First-principles data

| Formula | Case | Functional | Remark | Principal ⁶⁹Ga hyperfine value (smallest in size) [MHz] | Principal ⁶⁹Ga hyperfine value (middle in size) [MHz] | Principal ⁶⁹Ga hyperfine value (largest in size) [MHz] |
|---|---|---|---|---|---|---|
| gallium mononitride | calcium-magnesium pair (Ca_Ga–Mg_Ga), charge 0, spin 1, about C1 symmetry, nucleus: Ga with 4 N at 1.93 to 1.94 Å, 1.93 Å from the atom with the most spin | HSE06 hybrid DFT | the isotropic part lacks core polarization | -49.2 | -50.7 | -51.5 |